crystal	symmetry	system	functional	remark	result
ordered In₀.₅Ga₀.₅Bi(001) slab	No. 115	9.5-Å-thick slab	PBE+D4	doubtful: the k-mesh, or the interpolation on it, may be too coarse	electronic density of states near the Fermi level (within about 0.2 eV) 0.307 states/eV per atom
Ga₅InP₃Sb₂As	No. 6	-	PBEsol	-	formation energy -0.23 eV atom⁻¹